DFT results

Compound	Case	Theory	Remark	Smallest-magnitude principal value of the ²⁵Mg hyperfine tensor [MHz]	Intermediate-magnitude principal value of the ²⁵Mg hyperfine tensor [MHz]	Largest-magnitude principal value of the ²⁵Mg hyperfine tensor [MHz]
MgO	vacancy–H defect pair (V(Mg)–H(i)), charge 0, spin 1/2, about C4v symmetry, nucleus: Mg with 6 O at 2.04 to 2.15 Å, 2.14 Å from the atom with the most spin, mean of 4 alike	HSE06	HSE06, which gave the structure, may spread the hole too far; the isotropic part lacks core polarization	1.66	2.33	2.38